## B82 Ni$_2$In, pressurized to 6 GPa
AM05 results
remark: doubtful
average DOS within approximately ±0.2 eV of the Fermi level: 0.619 states/eV per atom

## vanadium niobium tungsten carbide (VNb$_2$WC$_4$) (space group Pmm2), at the lattice parameters of TaNb$_2$WC$_4$
revPBE results
average DOS within approximately ±0.2 eV of the Fermi level: 0.724 states/eV per atom

## ordered W$_{0.25}$Mo$_{0.75}$N (space group C2/m)
rSCAN results
average DOS within approximately ±0.2 eV of the Fermi level: 0.416 states/eV per atom

## niobium molybdenum nitride (NbMoN$_2$) (space group P$\bar{3}$m1)
PBE+SOC results
average DOS within approximately ±0.2 eV of the Fermi level: 0.403 states/eV per atom

## intermetallic TaRu$_2$Al (space group P4/mmm), shear strain of +0.75% between the [100] and [001] directions
DFT-PBEsol results
average DOS within approximately ±0.2 eV of the Fermi level: 0.227 states/eV per atom
⟨v$_F$⟩: 4.921 10⁵ m/s
strain energy per atom: 0.303 meV atom⁻¹
shearing stress (τ): 0.885 GPa

## Co$_3$Pd$_2$Ge$_2$Si$_3$ (space group Cmmm), pressurized to 2 GPa
rev-vdW-DF2 results
average DOS within approximately ±0.2 eV of the Fermi level: 0.519 states/eV per atom

## intermetallic AgMg (space group R$\bar{3}$m)
DFT-PBE results
average DOS within approximately ±0.2 eV of the Fermi level: 0.321 states/eV per atom

## intermetallic Fe$_5$Ni (space group P$\bar{6}$m2), at the lattice parameters of Ru$_5$Ni
DFT-r2SCAN results
average DOS within approximately ±0.2 eV of the Fermi level: 1.254 states/eV per atom
near-E$_F$ spin polarization: -76.13 %
maximum atom-resolved spin moment: 3.037 μB

## intermetallic Li$_2$MgIn (space group Fm$\bar{3}$m)
rev-vdW-DF2 results
average DOS within approximately ±0.2 eV of the Fermi level: 0.311 states/eV per atom
⟨v$_F$⟩: 10.03 10⁵ m/s

## HNiO$_2$ (space group Cmcm)
DFT-r2SCAN results
average DOS within approximately ±0.2 eV of the Fermi level: 0.275 states/eV per atom

## PtIrGeSi (space group Pmn2$_1$)
revPBE results
average DOS within approximately ±0.2 eV of the Fermi level: 0.142 states/eV per atom

## IrNi2Cu2Al5 (space group Cm), +2% biaxial strain in the (001) plane
DFT-r2SCAN results
average DOS within approximately ±0.2 eV of the Fermi level: 0.345 states/eV per atom

## hafnium vanadium carbide (HfVC) (space group P3m1)
DFT-r2SCAN results
average DOS within approximately ±0.2 eV of the Fermi level: 0.573 states/eV per atom
⟨v$_F$⟩: 2.676 10⁵ m/s
near-E$_F$ spin polarization: -28.47 %
maximum atom-resolved spin moment: 0.534 μB

## intermetallic TiWGa$_6$ (space group C2/m)
DFT-PBEsol results
average DOS within approximately ±0.2 eV of the Fermi level: 0.281 states/eV per atom

## intermetallic CoRu (space group R$\bar{3}$m)
DFT (LDA) results
remark: not the ground state
average DOS within approximately ±0.2 eV of the Fermi level: 1.378 states/eV per atom
⟨v$_F$⟩: 4.079 10⁵ m/s

## HfZrTiN3 (space group P3m1), -0.5% biaxial strain in the (0001) plane
WC results
average DOS within approximately ±0.2 eV of the Fermi level: 0.336 states/eV per atom

## CoNiGeSi (space group P2$_1$/m)
DFT-r2SCAN results
average DOS within approximately ±0.2 eV of the Fermi level: 0.348 states/eV per atom

## intermetallic ZnZr$_2$NiIn (space group Cmmm), pressurized to 10 GPa
DFT-r2SCAN results
average DOS within approximately ±0.2 eV of the Fermi level: 0.508 states/eV per atom

## intermetallic Ti$_2$MnFe (space group P4/mmm), +2.25% biaxial strain in (001), no Poisson relaxation
LDA (VWN) results
average DOS within approximately ±0.2 eV of the Fermi level: 0.764 states/eV per atom
⟨v$_F$⟩: 3.325 10⁵ m/s
near-E$_F$ spin polarization: -28.49 %
maximum atom-resolved spin moment: 0.562 μB

## Pb$_2$CGe (space group P$\bar{4}$m2)
LAK results
average DOS within approximately ±0.2 eV of the Fermi level: 0.239 states/eV per atom

## Sb$_4$As$_3$I$_3$ (space group C2/m)
PBE+D3(BJ) results
average DOS within approximately ±0.2 eV of the Fermi level: 0.439 states/eV per atom

## FeBr2 (space group P-3m1), on the lattice of FeCl2
rev-vdW-DF2 results
average DOS within approximately ±0.2 eV of the Fermi level: 0.708 states/eV per atom
⟨v$_F$⟩: 1.586 10⁵ m/s
near-E$_F$ spin polarization: -99.01 %
maximum atom-resolved spin moment: 3.399 μB
observed: unstrained FeBr2 (hexagonal, P-3m1): ordered moment = 4.4 μB (for Fe, neutron diffraction)

## CoTiAl (space group I4mm)
DFT-PBE results
average DOS within approximately ±0.2 eV of the Fermi level: 0.940 states/eV per atom
⟨v$_F$⟩: 2.312 10⁵ m/s

## TaCuIrCo (space group Pmmm)
DFT-PBE results
remark: doubtful
average DOS within approximately ±0.2 eV of the Fermi level: 0.212 states/eV per atom

## MoP (space group P-6m2), +0.8% uniaxial strain along [11-20]
DFT-PBE results
average DOS within approximately ±0.2 eV of the Fermi level: 0.412 states/eV per atom
⟨v$_F$⟩: 5.949 10⁵ m/s
strain energy per atom: 0.756 meV atom⁻¹
uniaxial stress (tension positive): 2.134 GPa

## hcp Co (space group P63/mmc)
DFT-PBEsol results
average DOS within approximately ±0.2 eV of the Fermi level: 0.852 states/eV per atom
near-E$_F$ spin polarization: -62.03 %
maximum atom-resolved spin moment: 1.552 μB
observed: ordered moment = 1.72 μB (for Co, 0 K, neutron diffraction)

## Sc$_4$GeAlC$_2$ (space group P$\bar{6}$m2)
DFT-PBE results
average DOS within approximately ±0.2 eV of the Fermi level: 0.425 states/eV per atom

## Bi$_2$Sb$_2$P$_3$Br$_3$ (space group Cm)
DFT (LDA) results
average DOS within approximately ±0.2 eV of the Fermi level: 0.287 states/eV per atom

## rhenium molybdenum sulfide (ReMoS$_4$), 2D sheet
PBE+rVV10L results
average DOS within approximately ±0.2 eV of the Fermi level: 0.496 states/eV per atom

## titanium tungsten niobium silicide (TiW$_2$NbSi$_4$) (space group Pmm2)
BLYP results
remark: doubtful: it relaxed to a cell whose proportions differ from the given one's by over 8%
average DOS within approximately ±0.2 eV of the Fermi level: 0.567 states/eV per atom

## TaNbW$_2$C$_2$N$_2$ (space group Pmm2), under biaxial strain of +4.5% in the (001) plane
DFT-r2SCAN results
average DOS within approximately ±0.2 eV of the Fermi level: 0.071 states/eV per atom
strain energy per atom: 104.0 meV atom⁻¹
mean biaxial stress (tension positive): 32.28 GPa

## WC (space group Fm-3m), -1.5% biaxial strain in the (110) plane
DFT (LDA) results
average DOS within approximately ±0.2 eV of the Fermi level: 0.513 states/eV per atom